{"compound": "aqueous [B(C3H2O4)(OH)2]⁻", "system": "tetrahedral, singlet, ligand bound by 2 carboxyl O; ligand, in any protonation state: malonate", "method": "ωB97M-V/SMD//B3LYP-D4 with no outer waters", "lowest Wiberg bond order from B to the ligand's carboxyl O": 0.63, "highest Wiberg bond order from B to the ligand's carboxyl O": 0.65, "lowest Wiberg bond order from B to hydroxide": 0.85, "highest Wiberg bond order from B to hydroxide": 0.86}